Simulation summary

Formula  Space group  Case  Method  Remark  Result  experiment
Mn3S4  Fd-3m  -  PET-OMat-S (machine-learned potential)  not the ground state  lowest zone-centre optic mode frequency (negative when imaginary) 101.2 cm-1  -
SnSi2C3  P3m1  -  GGA-PBE  -  lowest zone-centre optic mode frequency (negative when imaginary) 131.2 cm-1  -
ordered CdSe0.5Te0.5  R3m  +2.4% biaxial strain in the (0001) plane, other dimensions held  bond-order (force field)  -  lowest zone-centre optic mode frequency (negative when imaginary) 56.08 cm-1  -
ordered Sn0.125Si0.375Ge0.5  Pmm2  +2% biaxial strain in the (001) plane  GFN1-xTB (tight binding)  -  lowest zone-centre optic mode frequency (negative when imaginary) 50.59 cm-1  -
Y3ScIn4B4N12  P3m1  -  PET-MAD-S 1.6 (machine-learned potential)  -  lowest zone-centre optic mode frequency (negative when imaginary) 67.44 cm-1  -
GaBNP  P-6m2  -0.5% biaxial strain in the (0001) plane  PET-OMat-S+D3(BJ) (machine-learned potential)  -  lowest zone-centre optic mode frequency (negative when imaginary) -53.93 cm-1  -
wurtzite aluminum nitride  P6_3mc  +2.25% shear strain between [0001] and [1-100]  GGA-PBEsol  -  lowest zone-centre optic mode frequency (negative when imaginary) 235.3 cm-1; ε∞ (isotropic average) 4.567; isotropically averaged refractive index n(λ → ∞) 2.137  unstrained AlN (P63mc): electronic permittivity = 4.6, refractive index = 2.15 (infrared)
hexagonal Li3P  P63/mmc  -  r²SCAN  -  lowest zone-centre optic mode frequency (negative when imaginary) 132.4 cm-1  -
L10 AuCu  -  -  GGA-PBEsol  -  lowest zone-centre optic mode frequency (negative when imaginary) 152.2 cm-1  -
LaPbAlSnO6  F-43m  -  MACE-MPA-0 (machine-learned potential)  -  lowest zone-centre optic mode frequency (negative when imaginary) -182.4 cm-1  -
ordered InSe0.5S0.5  -  2D sheet  GGA-PBE  -  lowest zone-centre optic mode frequency (negative when imaginary) 39.50 cm-1  -
ZnSe (zinc(II) selenide)  P6_222  -  PBE+D3(BJ)  -  lowest zone-centre optic mode frequency (negative when imaginary) 45.61 cm-1  -
AlTaO4 (aluminium tantalate)  Pbcn  -  GGA-PBEsol  -  lowest zone-centre optic mode frequency (negative when imaginary) 88.22 cm-1; ε∞ (isotropic average) 4.949; isotropically averaged refractive index n(λ → ∞) 2.225  -
MnBr2 (manganese dibromide)  -  2D sheet, +0.5% biaxial strain in its plane  GGA-PBE  -  lowest zone-centre optic mode frequency (negative when imaginary) 77.52 cm-1  -
GaAlPSb  Pmm2  -  GGA-PBE  -  lowest zone-centre optic mode frequency (negative when imaginary) 76.67 cm-1  -
TaV2 Laves phase  Fd-3m  -  AM05  -  lowest zone-centre optic mode frequency (negative when imaginary) 158.1 cm-1  -